Calculated properties

* AlPS4 (P-1): r2SCAN+rVV10 number of 3p electrons per aluminum atom in filled states 1.7, number of 3p electrons per phosphorus atom in filled states 2.8, number of 3p electrons per sulfur atom in filled states 4.5, S 3p-band center vs. VBM (occupied states) -2.59 eV
* Sr4LaO(BO3)3 (No. 8): DFT (r2SCAN) number of 5d electrons per lanthanum atom in filled states 1.1, La 5d-band center vs. VBM (occupied states) -2.00 eV, number of 4f electrons per lanthanum atom in filled states 0.2, La 4f-band center vs. VBM (occupied states) -1.03 eV, number of 2p electrons per boron atom in filled states 1.0, B 2p-band center vs. VBM (occupied states) -3.92 eV
* WPt5 (Cmmm): DFT (r2SCAN) number of 5d electrons per tungsten atom in filled states 4.7, occupied W 5d band center relative to the Fermi level -4.10 eV, number of 5d electrons per platinum atom in filled states 8.9, occupied Pt 5d band center relative to the Fermi level -3.88 eV
* Ta2NiGa3 (P63/mmc): DFT (r2SCAN) number of 4p electrons per gallium atom in filled states 2.4, occupied Ga 4p band center relative to the Fermi level -4.48 eV
* TiNiPt3 (No. 12): DFT (r2SCAN) number of 3d electrons per titanium atom in filled states 2.8, occupied Ti 3d band center relative to the Fermi level -2.85 eV, number of 3d electrons per nickel atom in filled states 8.8, occupied Ni 3d band center relative to the Fermi level -1.92 eV, number of 5d electrons per platinum atom in filled states 8.9, occupied Pt 5d band center relative to the Fermi level -3.81 eV
* Ca6AgIn (No. 139): DFT (r2SCAN) number of 4d electrons per silver atom in filled states 9.9, occupied Ag 4d band center relative to the Fermi level -4.69 eV, number of 5s electrons per indium atom in filled states 1.7, occupied In 5s band center relative to the Fermi level -5.27 eV, number of 5p electrons per indium atom in filled states 3.6, occupied In 5p band center relative to the Fermi level -1.26 eV
* Tl9YSe6 (No. 87): r2SCAN+rVV10 number of 6s electrons per thallium atom in filled states 1.7, Tl 6s-band center vs. VBM (occupied states) -5.12 eV, number of 6p electrons per thallium atom in filled states 1.1, number of 4d electrons per yttrium atom in filled states 1.8, number of 4p electrons per selenium atom in filled states 4.5, Se 4p-band center vs. VBM (occupied states) -2.20 eV
* LaYZn2Ga2 (No. 164): DFT (r2SCAN) number of 3d electrons per zinc atom in filled states 9.9, occupied Zn 3d band center relative to the Fermi level -7.42 eV, number of 4s electrons per gallium atom in filled states 1.3, occupied Ga 4s band center relative to the Fermi level -6.43 eV, number of 4p electrons per gallium atom in filled states 2.9, occupied Ga 4p band center relative to the Fermi level -1.94 eV
* IrPd4Pt4 (No. 139): DFT (r2SCAN) number of 5d electrons per iridium atom in filled states 7.8, occupied Ir 5d band center relative to the Fermi level -3.13 eV, number of 4d electrons per palladium atom in filled states 9.2, occupied Pd 4d band center relative to the Fermi level -2.92 eV, number of 5d electrons per platinum atom in filled states 8.9, occupied Pt 5d band center relative to the Fermi level -3.38 eV
* Ba5Y8Zn4O21 (No. 87): DFT (r2SCAN) number of 5p electrons per barium atom in filled states 5.9, Ba 5p-band center vs. VBM (occupied states) -11.10 eV, number of 4d electrons per yttrium atom in filled states 1.3, Y 4d-band center vs. VBM (occupied states) -2.63 eV, number of 3d electrons per zinc atom in filled states 9.9, Zn 3d-band center vs. VBM (occupied states) -4.88 eV
* C19H15BrN2O (No. 2): r2SCAN+rVV10 number of 2p electrons per carbon atom in filled states 2.7, C 2p-band center vs. VBM (occupied states) -5.46 eV, number of 1s electrons per hydrogen atom in filled states 0.6, H 1s-band center vs. VBM (occupied states) -6.66 eV, number of 2p electrons per oxygen atom in filled states 4.6, O 2p-band center vs. VBM (occupied states) -5.55 eV
* ScZr2Sn (No. 123): DFT (r2SCAN) number of 3d electrons per scandium atom in filled states 1.8, occupied Sc 3d band center relative to the Fermi level -1.35 eV, number of 4d electrons per zirconium atom in filled states 3.2, occupied Zr 4d band center relative to the Fermi level -1.41 eV, number of 5s electrons per tin atom in filled states 1.3, occupied Sn 5s band center relative to the Fermi level -8.08 eV